Computed values

Q: What does TASK give for V_Ga near the a-Al2O3/a-InGaZnO4 interface (z = 0.4 Å into amorphous InGaZnO4, with z = 0 at interface 1) (remark: one site in one model; one charge is only metastable; the glass itself may hold the carrier; the defect moves or rebonds away from this site; includes a wider rearrangement of the stack; the same calculation in HSE06 missed its lab check)?
A: The (+3/+2) charge transition level above the a-InGaZnO4 VBM is -0.61 eV and the (+3/+1) charge transition level above the a-InGaZnO4 VBM is -0.86 eV.

Task: estimate the HISS result for an O vacancy near the interface of amorphous SiO2 on amorphous InGaZnO4 (0.1 Å into the amorphous SiO2 from interface 2, at a site bonded to 2 In + 1 Si) (remark: one site in one model; a nearby site is lower; a lower state of another sort isn't counted; the same calculation in HSE06 missed its lab check).
Answer: (+2/0) charge transition level above the a-InGaZnO4 VBM 2.63 eV